Computed values

Within r2SCAN, from the optical spectrum, Ba$_5$Ca$_3$Nb$_9$O$_{27}$ (R3, No. 146) (wavelength: 633, thickness: 10) is found to have a plasma energy of the free electrons of 3.69 eV. Within r2SCAN, from the optical spectrum, Sc$_4$AsS$_3$ (I4/mmm, No. 139) is found to have a plasma energy of the free electrons of 5.43 eV.